Calculated properties

| Formula | Symmetry | Method | Remark | Result |
|---|---|---|---|---|
| orthorhombic FeIrNiV | Pmmm, #47 | PBEsol+SOC | doubtful | N(E) within ~0.2 eV of EF 0.652 states/eV per atom; highest spin moment of any atom 1.952 Bohr magnetons; highest atom-resolved orbital moment mL in absolute value 0.065 Bohr magnetons |
| tetragonal GaHg2LiTe4 | I-42m, #121 | DFT (r2SCAN) | - | calculated minimum direct energy gap 0.820 eV |